{"compound": "monoclinic (P21/c) Hf₀.₅Zr₀.₅O₂ with Ga on 3.12% of cation sites and F on 1.56% of anion sites", "system": "unstressed, disorder represented by a single Zr₁₆Hf₁₅GaO₆₃F quasirandom cell", "method": "GGA-PBEsol", "remark": "not checked against measurements", "energy relative to the polar orthorhombic Pca2_1 phase [meV per formula unit]": -55.0}